{"formula": "In4 Ni3 Pt1 Sr4", "sg": "Pm", "xc": "MACE-MPA-0 (machine-learned potential)", "lowest optical phonon at the zone centre (negative if imaginary) [cm⁻¹]": 52.19}